Computed values

At the PBE0-D3(BJ)/SMD//B3LYP-D4 level, the aqueous cleavage of the Ge-Si bond of Ge(OH)-Si at a corner of a ten-atom cage cut from silicon and capped with H, as on a (111) face, with Si elsewhere (a cluster model of SiGe) by F⁻ (3 extra explicit H2O, [etchant] = 1 M, direct route, no adduct) (remark: this method missed its lab check; the change with temperature is unreliable; ωB97M-V's barriers for Ge and SiGe are far above those from measured etch rates) shows a log10 of the pseudo-first-order Eyring rate constant per bond in s⁻¹ at 80 °C and 1 mol/L etchant of -10.4.

According to LC-ωPBE-D3(BJ)/SMD//B3LYP-D4, the Zr-N bond-breaking reaction in wet etching of an oxidized zirconium nitride surface (modeled as the cluster ZrF3-NH2) by aqueous OH⁻ (1 M etchant, +3 explicit H2O, hydrolytic cleavage) (remark: this method missed its lab check; the change with temperature is unreliable; the metal has fewer neighbors than in many solids, so may react far more easily than its film; the metal may hold too few waters; ωB97M-V's barriers on metals are below measured ones) has a log10 of the pseudo-first-order Eyring rate constant per bond in s⁻¹ at 80 °C and 1 mol/L etchant of 5.3.